Calculations on cubic W (Pm-3n) (-0.5% uniaxial strain along [110]) with spline MEAM (force field) yield an energy relative to the unstrained cell of 0.258 meV/atom and a uniaxial stress, positive in tension of -1.097 GPa.

With DFT (r2SCAN), we obtain for trigonal GaB2NP2 (P3m1) a computed band gap of 1.3 eV.

Calculations on rhombohedral Ti2ScN (R-3m) with r2SCAN+rVV10 yield a density of states within about 0.2 eV of the Fermi level of 1.029 states/eV per atom and a mean Fermi velocity of 2.047 10⁵ m/s.

Calculations on SrIn2CdCl6 (R3) with DFT (r2SCAN) yield an electron effective mass of 0.85 electron masses.

Calculations on C6H9FO4 (P212121) with rVV10 yield a lowest optical phonon at the zone centre (negative if imaginary) of 43.85 cm⁻¹.

Calculations on orthorhombic Mg2AsN3 (Cmc2_1) with AM05 yield an electron effective mass of 0.27 electron masses.

Calculations on rhombohedral ScInS2 (R3m) with hybrid DFT (HSE06) yield a volume of 23 Å³ per atom.

Calculations on trigonal Hf2SnS5Se (P3m1) (+3% biaxial strain in the (0001) plane) with TASK yield an electron effective mass of 0.63 electron masses.